Computed values

We ran r2SCAN on a 2D sheet of CdSe (remark: without LO-TO splitting) and found that its highest zone-center phonon is 214 cm⁻¹.

We ran CHGNet 0.3.0 (machine-learned potential) on GeTa [F-43m, cubic] (remark: without LO-TO splitting) and found that its highest zone-center phonon is 223 cm⁻¹.

We ran PET-OMAD-S (machine-learned potential) on AlAs₂Ga₂N [I-4m2, tetragonal] (remark: without LO-TO splitting) and found that its highest zone-center phonon is 452 cm⁻¹.

Experimentally, unstrained C (diamond, Fd-3m) has a highest zone-centre phonon of 1332 cm⁻¹ (single crystal, Raman). We ran PBE on cubic diamond (C) (+3.6% biaxial strain in the (001) plane, other dimensions held) (remark: without LO-TO splitting) and found that its highest zone-center phonon is 1238 cm⁻¹.

When MgO₂Zn [P3m1, trigonal] (+3% shear strain between [1-100] and [11-20]) is calculated with rigid-ion Morse (force field) (remark: without LO-TO splitting), the highest zone-center phonon is 637 cm⁻¹.

When CRe₃Sn [Pm-3m, cubic] is calculated with optB86b-vdW (remark: without LO-TO splitting), the highest zone-center phonon is 612 cm⁻¹.

When OsPSb [Pmn21] is calculated with PET-MAD-S 1.6 (machine-learned potential) (remark: without LO-TO splitting), the highest zone-center phonon is 431 cm⁻¹.

When β-Ge₂Mo [I4/mmm, tetragonal] (+1% biaxial strain in the (001) plane, other dimensions held) is calculated with PET-OMat-S (machine-learned potential) (remark: without LO-TO splitting), the highest zone-center phonon is 240 cm⁻¹.